compound & space group & system & functional & remark & result \\
\hline
Y$_2$PbTe$_4$ & No. 12 & (001)-oriented surface, 6.8 Å slab & DFT (PBEsol) & - & calculated band gap 0.37 eV \\
CaCu$_3$SiGe$_3$O$_{12}$ & No. 148 & - & DFT (PBEsol) & - & mean atomic volume 9.2 Å^3/atom \\
ZrTiS$_4$ & No. 10 & two-dimensional crystal, 2-layer & BEEF-vdW & - & E$_{vac}$ − E$_{VBM}$ 6.51 eV \\
Fe$_3$Si$_4$ & No. 12 & (010)-oriented surface, 7.2 Å slab & r²SCAN+rVV10 & - & average DOS within approximately ±0.2 eV of the Fermi level 0.585 states/eV per atom; spin polarization ratio near the Fermi energy -25.14 %; maximum site-projected spin moment 2.537 μB \\
Mo2SSe2Te & Cm & sheet, 2 layers & HSE06+D3 & - & calculated band gap 1.67 eV \\
Sc$_2$Fe$_2$CSn$_2$ & No. 12 & (010)-oriented surface, 5.1 Å slab & vdW-DF & - & vacuum work function 3.45 eV \\
TiTaSi & - & (100) film, about 11 Å thick (on the ordered crystal's own axes) & DFT (r2SCAN) & - & calculated band gap 0.00 eV \\
Hf3O & P6322 & (11-20) surface, 13.8 Å film & hybrid DFT (HSE06) & - & calculated band gap 0.00 eV \\
GdCoSi$_3$ & No. 107 & (100)-oriented surface, 4.0 Å slab & DFT (r2SCAN) & - & magnetic moment per atom 1.72 μ_B/atom \\
Hf$_3$S$_2$Se$_2$Te$_2$ & No. 5 & two-dimensional crystal, 2-layer & DFT-LDA & - & E$_{vac}$ − E$_{VBM}$ 5.48 eV \\
CaAg$_2$IrF$_8$ & No. 10 & H$_{i}$[0] defect, periodic cell with 36 atoms & r²SCAN+D3(BJ)-ATM & - & average DOS within approximately ±0.4 eV of the Fermi level 0.290 states/eV per atom; spin polarization ratio near the Fermi energy -44.59 %; total magnetic moment per cell 2.189 μB; maximum site-projected spin moment 0.632 μB \\
Pb$_2$Cd$_2$SnSe$_5$ & No. 166 & - & DFT-LDA & - & directional harmonic mean hole mass ⟨1/m$_h$*⟩⁻¹ 0.394 m_e \\
Ca2MnRe3O16 & Cm & - & rVV10 & - & mean atomic volume 15.7 Å^3/atom \\
SrP & No. 189 & - & MS1 & - & calculated maximum gap around the Fermi energy 1.059 eV; calculated E$_{gap}$ (HOMO-LUMO) 1.059 eV \\
Ba$_2$Y$_2$Ge$_2$O & No. 139 & (100)-oriented surface, 4.6 Å slab & r²SCAN+D3(BJ) & - & E$_{vac}$ − E$_{VBM}$ 1.93 eV \\
AgAl & P3m1 & Au substituting for Ag (site 3 of 3), 8.33% Au & HSE03 & - & average DOS within approximately ±0.4 eV of the Fermi level 0.252 states/eV per atom \\
Y$_5$Ge$_3$ & No. 193 & - & r²SCAN+D3(BJ) & - & average DOS within approximately ±0.4 eV of the Fermi level 0.518 states/eV per atom \\
Sc$_3$Te$_4$ & No. 55 & S$_{Te}$ defect (4-fold site), 1 of 16 replaced & DFT (PBEsol) & - & average DOS within approximately ±0.4 eV of the Fermi level 0.404 states/eV per atom \\
TaMo$_5$Mn$_2$Ru$_4$ & No. 107 & - & r²SCAN+rVV10 & - & average DOS within approximately ±0.4 eV of the Fermi level 1.067 states/eV per atom \\
Ba$_3$Sr$_3$Ir$_3$Al$_2$Ga & No. 8 & - & PET-OMat-S (machine-learned potential) & - & heat of formation -0.43 eV atom⁻¹ \\
Zr$_3$TaWC$_5$ & No. 8 & V$_{Zr}$[0] defect (site 2 of 3), periodic cell with 30 atoms & optPBE-vdW & - & average DOS within approximately ±0.4 eV of the Fermi level 0.343 states/eV per atom \\
Fe6AlGe & P-6m2 & neutral Fe vacancy (site 2 of 2), 24-atom cell, from the pure elements & hybrid DFT (HSE06) & doubtful: it includes the strain energy of another functional's geometry & E$_f$ 0.79 eV \\
In5PAs2Sb2 & I-4m2 & - & DFT (r2SCAN) & - & mean atomic volume 30.5 Å^3/atom \\
La$_2$Y$_3$ScTe$_6$ & No. 2 & La$_{Y}$[0] defect (site 1 of 2), periodic cell with 36 atoms & DFT (r2SCAN) & - & average nearest-neighbor outward relaxation at the defect site 0.102 Å; displacement d$_{max}$ of the most displaced host atom 0.118 Å \\